{"compound": "fluorinated m-HfO2(-111) slab with 18.3 F atoms per nm² of surface", "system": "Mo atom (bonded to 6 C) of intact adsorbed Mo(CO)6, coverage 0.76 × 10¹⁴ cm⁻²", "method": "r2SCAN+rVV10", "remark": "the surface is metastable, as it has a lower form; a bond of the surface opens", "smallest bonded Mo–C distance [angstrom]": 1.99, "Mo-C bond length (max) [angstrom]": 2.08, "height along the surface normal, measured from the adsorbate-free slab's topmost heavy atom [angstrom]": 2.8}